a Si vacancy near the interface of SiO2 on 4H-SiC(11-20), 6.8 Å into the 4H-SiC from interface 1, at a site bonded to 4 C by HISS (remark: one site in one model; shallow levels aren't counted; the defect moves or rebonds away from this site) → trap charge state in equilibrium with EF at Ev of 4H-SiC 2 e, stable charge state at the CBM of 4H-SiC -3 e